Crystal	Space group	Case	Method	Result
Mn2PtGa	Pmmm	[010] axis strained uniaxially by -2%	DFT (PBEsol)	longest distance from Mn to its first shell of neighbours 2.764 Å; mean transverse strain 0.771 %
WS2	-	sheet, +1% uniaxial strain along a shortest lattice vector	rSCAN	electron affinity 4.1 eV